Calculated properties

formula & system & functional & remark & ²H quadrupolar coupling constant (C_Q) [MHz] & ηQ \\
\hline
In-Ga-Zn oxide (amorphous, 2:2:1 metal atomic ratio) & H atom (neighbours In at 1.84 Å (which has 5 O), In at 1.90 Å (5 O); nearest O at 2.52 and 2.56 Å) at interstitial H (charge -1; as H on metal; nearest metals In at 1.8 Å, In at 1.9 Å, Ga at 2.7 Å, Ga at 3.2 Å and In at 3.4 Å) & LAK on r2SCAN geometries & such values missed their lab check, which had only other elements; a learned potential made the glass; usually not the lowest form at this charge & 0.065 & 0.33 \\
amorphous InGaZnO4 (cooled at 3 K/ps) & H atom (neighbours Zn at 1.65 Å (which has 3 O), Ga at 1.76 Å (3 O); nearest O at 2.73 and 2.75 Å; H at 2.27 Å) at an O vacancy holding two H (charge 0; as two H on metals; the missing O was bonded to 2 In, 1 Ga and 1 Zn; nearest metals Ga at 1.7 Å, Zn at 2.0 Å, In at 2.2 Å, In at 2.6 Å and Zn at 3.3 Å) & r2SCAN & such values missed their lab check, which had only other elements; a learned potential made the glass & 0.056 & 0.42 \\
In-Ga-Zn oxide (amorphous, 2:1:1 metal atomic ratio) & H atom (neighbours In at 1.86 Å (which has 4 O), Zn at 1.94 Å (3 O), In at 2.28 Å (5 O); nearest O at 2.55 and 2.58 Å) at an O vacancy holding two H (charge 0; as two H on metals; the missing O was bonded to 3 In and 1 Zn; nearest metals In at 2.0 Å, In at 2.2 Å, In at 2.3 Å, Zn at 3.1 Å and Ga at 3.6 Å) & HSE06 on r2SCAN geometries & such values missed their lab check, which had only other elements; a learned potential made the glass & 0.053 & 0.28 \\
amorphous In-Ga-Zn oxide (In:Ga:Zn = 1:2:1) & H atom (neighbours Ga at 1.56 Å (which has 3 O), In at 2.22 Å (4 O); nearest O at 2.48 and 2.73 Å) at an O vacancy holding one H (charge -1; as H on metal; the missing O was bonded to 1 In, 1 Ga and 1 Zn; nearest metals Ga at 1.7 Å, In at 2.1 Å, Zn at 2.5 Å, Ga at 2.9 Å and Ga at 3.1 Å) & r2SCAN & such values missed their lab check, which had only other elements; a learned potential made the glass; it may ionize in a larger cell; metals trap two of the electrons, and in HSE06 such forms are almost never as stable as charge +1 & 0.072 & 0.16 \\